r2SCAN+D3(BJ)-ATM run on ZrCe₂S₆ in P3̄m1, #164, neutral cerium monovacancy (VCe), periodic cell with 36 atoms finished: calculated gap between the highest occupied and lowest unoccupied levels = 0.000 eV